1. AgNi<sub>2</sub>VS<sub>4</sub> in No. 111, +2% biaxial strain in the (001) plane: PBEsol volume 20 Å³ per atom
2. manganous sulfide in No. 166: r2SCAN+rVV10 hole mass (harmonic mean over directions) 0.353 m_e, largest spin moment on one atom 4.331 μB [measured: MnS (α, Fm-3m): ordered moment 5 μB (for Mn, low temperature, neutron diffraction)]
3. In<sub>4</sub>PAsSb<sub>2</sub> in No. 121: LDA theoretical band gap 0.0 eV
4. Mo2NbGe2 in P4/mbm: MS1 theoretical band gap 0.0 eV